Calculated properties

We ran rSCAN on InGaNSb (Pmm2) and found that its mean Fermi velocity is 7.654 10⁵ m/s.
When NbMo₂ intermetallic (P3̄m1) is calculated with r²SCAN (remark: doubtful), the mean Fermi velocity is 7.661 10⁵ m/s.
When L12 Ni3Fe (Pm-3m) is calculated with GGA-PBE (remark: doubtful), the mean Fermi velocity is 3.435 10⁵ m/s.
We ran GGA-PBEsol on Ag2CuSn (P3m1) (at 2.5 GPa) (remark: doubtful) and found that its mean Fermi velocity is 9.324 10⁵ m/s.